Task: estimate the HSEsol result for an isolated sheet of Sc2PCl2I.
Answer: calculated bandgap energy 1.72 eV

Q: What does HSE06@PBE give for trigonal Mg6S5Se [P3m1, #156]?
A: The calculated bandgap energy is 3.72 eV.

Task: estimate the r2SCAN result for hexagonal InAlO3 [P63/mmc, #194] (uniaxial [0001] strain of +0.5%).
Answer: calculated bandgap energy 2.98 eV

Task: estimate the PBE result for rhombohedral PbCdSeTe [R3m, #160] (remark: doubtful: so small a gap may close between the k-points).
Answer: calculated bandgap energy 0.04 eV